| compound | space group | system | functional | remark | result |
|---|---|---|---|---|---|
| ZrCuSi | Pnma | r2SCAN structure, axes b < a < c | LAK | - | areal ballistic conductance for transport normal to the (001) plane 0.319 ×10¹⁵ S/m²; areal ballistic conductance for transport normal to the (100) plane 0.468 ×10¹⁵ S/m²; areal ballistic conductance for transport normal to the (010) plane 0.343 ×10¹⁵ S/m²; areal ballistic conductance for transport normal to the (110) plane 0.368 ×10¹⁵ S/m²; areal ballistic conductance for transport normal to the (101) plane 0.428 ×10¹⁵ S/m²; areal ballistic conductance for transport normal to the (011) plane 0.344 ×10¹⁵ S/m² |
| manganese-containing Σ = 7 (321)[-111] symmetrical tilt boundary in face-centred cubic Rh | - | substitutional at Rh site, 3.7 solute atoms/nm² | PBEsol + Landauer transport | the same calculation in r2SCAN missed its lab check on pure metals' clean boundaries; what a magnetic solute adds depends strongly on the functional; may not be converged | excess specific resistance relative to the clean boundary 0.108 fΩ m²; AR 0.614 fΩ m²; mean electron reflection probability 58.5 %; Landauer conductance divided by cross-sectional area 0.9523 ×10¹⁵ S/m² |
| β1-NiZn | No. 123 | - | RPBE + Boltzmann transport | the same calculation in r2SCAN missed its lab check | λa at 295 K, electron mean free path from (ρλ)_a/ρph,a 24.2 nm; phonon-limited electron mean free path at 295 K along the c axis, calculated as ρλ divided by the phonon-limited resistivity 24.2 nm; current-weighted electron mean free path along the a axis at 295 K 25.7 nm; current-weighted electron mean free path along the c axis at 295 K 25.6 nm |
| tetragonal SrTiO₃ | No. 140 | Al_Ti, charge 0, spin 1/2, about C1 symmetry, nucleus: Al with 6 O at 1.88 to 1.95 Å, part of the defect, 1.92 Å from the atom with the most spin | r²SCAN on HSE06 geometries | this charge is never the stable one; some of the distortion may be the host's own | e²qQ/h of ²⁷Al 2.65 MHz; site spin magnetisation (Voronoi-cell integration) -0.008 electrons |
| gas-phase reaction Zr(NHiPr)(NMe2)3 → Zr(NMe2)3 + NHiPr | - | - | a collision-limit estimate on ωB97M-V//PBE0-D3(BJ) | not checked against measurements | log10 of the upper limit to the high-pressure-limit rate constant (s⁻¹) at 200 °C -24.1; log10 of the upper limit to the high-pressure-limit rate constant (s⁻¹) at 300 °C -16.4; log10 of the upper limit to the high-pressure-limit rate constant (s⁻¹) at 400 °C -11.0 |
| CHC(a) → CH(a) + C(a), Al₃Ti(110), Al termination | - | - | rev-vdW-DF2 | this method missed its lab check; the saddle has no imaginary mode on a rigid slab | forward activation barrier from the adsorbed reactant 0.87 eV |
| a-InGaZnO₄ model prepared by cooling at 3 K/ps | - | O atom (bonded to 2 In and 1 Ga; to 2 In and 2 Ga without the defect; 2.62 Å from the defect) at an O vacancy (charge 0; the missing O was bonded to 3 Ga; nearest metals Ga at 1.7 Å, Ga at 1.9 Å, Ga at 2.4 Å, Ga at 2.8 Å and Zn at 3.3 Å) | r2SCAN | not checked against measurements; a learned potential made the glass; with the core hole its sign may differ | initial-state contribution to the O 1s binding energy shift from the average over O atoms in the defect-free film -0.24 eV; O 1s binding energy shift without final-state effects, relative to the same atom in the absence of the defect 0.24 eV |
| amorphous In-Ga-Zn oxide (In:Ga:Zn = 5:1:6) | - | Zn atom (neighbours O at 1.93, 1.96, 1.99 and 2.02 Å; nearest metal Zn at 2.76 Å), defect-free, quenched sample 3 | HSE06 ΔSCF on r²SCAN geometries | not checked against measurements; a learned potential made the glass | Zn 2p core-level shift (CLS) from the mean Zn binding energy in the pristine film -0.08 eV |
| H₂SO₄-aided reaction of Si(NH₂)₃-NH₂ (SiN cluster model) with liquid water to break the Si-N bond | - | 1 M pre-complexed etchant, +3 explicit H2O, associative route | LC-ωPBE-D3(BJ)/SMD//B3LYP-D4 | this method missed its lab check | free energy of the Si–N bond-breaking transition state TS4 relative to the isolated reactants at 25 °C -81.1 kJ mol⁻¹; ΔG(separated reactants → product complex) at 25 °C -186.8 kJ mol⁻¹ |
| zinc-blende GaAs | - | K_Ga | r²SCAN with HSE06 band edges | not converged with the cell's size; spin-orbit coupling matters here, and is left out | trap level Et − Ev (0/−1) 0.44 eV; trap depth Ec − Et (0/−1) 0.91 eV |
| adsorbed B atom on CoSi(100) with mixed Co–Si termination | - | B areal density 1.3 nm⁻², minimum-energy site | r²SCAN+rVV10 on rescaled rev-vdW-DF2 geometries | the same calculation in rev-vdW-DF2 missed its lab check on pure metals; the slab may have a lower magnetic state; the clean slab may be magnetic; run without spin, though it may be magnetic | adsorption energy for BH₃(g) + * → B* + 3/2 H₂(g) (negative if exothermic) 0.15 eV |
| ZrO₂ in the tetragonal P42/nmc phase with 6.25% strontium and 6.25% molybdenum substitution on the cation sublattice | - | no applied stress, one SQS realization with cell contents Zr₂₈Sr₂Mo₂O₆₄ | r²SCAN+rVV10 | - | average Bader charge of Sr 1.60 e; average Bader charge of Zr 2.69 e; average Bader charge of Mo 2.81 e; average Bader charge of O -1.32 e |
| H loss from Ta(NH₂)F* to give Ta(NH)F* and H* on the N-terminated (10-11) facet of epsilon-TaN | - | - | optB88-vdW//rev-vdW-DF2 | the same calculation in rev-vdW-DF2 missed its lab check | forward activation barrier from the adsorbed reactant 0.88 eV |
| amorphous In-Ga-Zn oxide (In:Ga:Zn = 1:3:2) | - | In atom (bonded to 4 O and 2 H; to 5 O without the defect; 1.83 Å from the defect) at an O vacancy holding two H (charge 0; as two H on metals; the missing O was bonded to 2 In and 1 Ga; nearest metals In at 1.8 Å, Ga at 1.8 Å, In at 2.3 Å, Ga at 3.1 Å and Ga at 3.2 Å) | HSE06 on r²SCAN geometries | such values missed their lab check, which had only other elements; a learned potential made the glass | ¹¹⁵In quadrupolar coupling constant C_Q 270 MHz |
| the reaction N2H4* → NH2NH* + H* on Ru(0001) | - | - | optB88-vdW//rev-vdW-DF2 | the same calculation in rev-vdW-DF2 missed its lab check | forward activation barrier from the adsorbed reactant 0.90 eV; ETS − E(gas-phase reactant) -0.78 eV |
| P4mm KNbO₃(001) ferroelectric capacitor with SrO-terminated SrIrO₃(001) top and bottom electrodes in short circuit | - | ferroelectric thickness 17 cation layers, NbO₂ terminal planes, cubic perovskite SrIrO₃ contacts strained to match the film, ideally abrupt interfaces, one domain | r²SCAN+rVV10 | this method missed its lab check; sensitive to the k-mesh; carriers spilled into the film in r2SCAN+rVV10, so barriers and fields reflect a pinned band edge, not the interface; includes any change in the interface's bonding | electron barrier change ΔΦn upon polarization switching (away from the electrode minus toward it) 0.59 eV; n-type SBH difference between polarization states (away from minus toward the electrode, scaled to large film thickness) 0.84 eV; effective screening length λ_eff 0.099 Å |
| fcc Cu(100) with one adsorbed Al atom per cell | - | 102 Å² surface cell | LAK + Boltzmann transport | the same calculation in r2SCAN missed its lab check | fraction of drift momentum lost in surface scattering, 1 - p (0 if specular) 0.340; thickness-normalized surface resistivity contribution, Δρ·t per surface, thick film 3.88 μΩ cm nm; diffuse-scattering cross-section of a single defect 34.1 Å²; Δ(ρd) at 1 defect/nm², relative to the clean surface 3.89 μΩ cm nm |
| aqueous Ge(OH)₃-OSi(OH)₃ + HF reaction (Ge–O cleavage, SiGe oxide cluster model) | - | with 3 extra explicit water molecules and 1 M etchant, via an associative route | ωB97M-V/SMD//B3LYP-D4 | this method missed its lab check | Gibbs free energy barrier at 25 °C (largest rise from the reactants or any preceding minimum) 30.1 kJ mol⁻¹; log10 k (Eyring, per bond, k in s⁻¹, 25 °C, 1 M etchant) 7.5; log10 of the bimolecular Eyring rate constant per bond (L mol⁻¹ s⁻¹, 25 °C, dilute limit) 7.5 |
| β-Ga₂O₃ | No. 12 | Nᵢ | r²SCAN with HSE06 band edges | a lower state may be missing | ZPL energy for hole capture by the 0 charge state 2.15 eV; Franck–Condon relaxation energy on hole trapping by the 0 charge state 1.14 eV; mean phonon energy ħω for hole capture at q = 0 71 meV; S (Huang–Rhys, lower bound) for h⁺ capture at q = 0 15.9; crossing-point barrier for nonradiative multiphonon hole capture by the center in charge state 0 0.22 eV; FWHM at 300 K of the luminescence from hole capture by a centre of charge 0 0.72 eV |
| the gas-phase dissociation SiH2(SMe)⁺ → SiH(SMe) + H⁺ | - | - | ωB97M-V//ωB97X-D3(BJ) | not checked against measurements | fragmentation energy at 0 K 8.71 eV |
| wurtzite GaN with Ca on 6.25% of the cation sites and compensating vacancies on 2.08% of the N sites | - | stress-free, one quasi-random Ga45Ca3N47 cell, uniform polarization reversal through the layered hexagonal structure | r²SCAN+rVV10 | not checked against measurements | energy barrier for polarization reversal 403.2 meV per formula unit; energy difference between the reversed and initial states at fixed dopant positions 1.5 meV per formula unit; spontaneous polarisation along c, taken as half the switched charge 125.9 μC/cm² |
| the aqueous reaction Si(OH)(CH3)(SiH3)2 + H2O → Si(OH)2(CH3)(SiH3) + SiH4 | - | undissociated molecules at 1 mol/L in pure water, no explicit solvent | r²SCAN-D4/SMD//B3LYP-D4 | checked against only a few measurements | ΔG_rxn at 25 °C -109.6 kJ mol⁻¹ |
| amorphous mixed oxide of indium, gallium and zinc in the atomic proportions 2:1:3 | - | Zn atom (bonded to 4 O; 3.53 Å from the defect) at interstitial H (charge +1; as a hydroxyl; nearest metals In at 2.3 Å, Zn at 2.5 Å, In at 2.6 Å, Zn at 3.0 Å and In at 3.1 Å) | r2SCAN | not checked against measurements; a learned potential made the glass; without the cell's charged background, about 0.2 eV higher per unit of positive charge; with the core hole its sign may differ | initial-state contribution to the Zn 1s binding energy shift from the average over Zn atoms in the defect-free film -0.20 eV; Zn 1s binding energy shift without final-state effects, relative to the same atom in the absence of the defect 0.06 eV |
| amorphous MoO3 with 4.1 OH per nm² (a model of molybdenum's native oxide) | - | reaction OH* + AcOH → OAc* + H2O (AcOH = acetic acid), 1.46 nm² cell, gas at 10 Pa | transition-state theory on optB88-vdW//r²SCAN+rVV10 | r2SCAN+rVV10 missed its lab check on sticking probabilities; a lower path may exist; one patch of a glass that a learned potential made | Arrhenius activation energy for reaction from the adsorbed state (250 °C) 0.60 eV; log10 k_fwd (k_fwd in s⁻¹, adsorbed reactant) at 250 °C 6.4; log10 kr (reverse reaction, kr in s⁻¹) at 250 °C 12.0; decadic logarithm of the reaction probability per incident molecule at 250 °C -1.2 |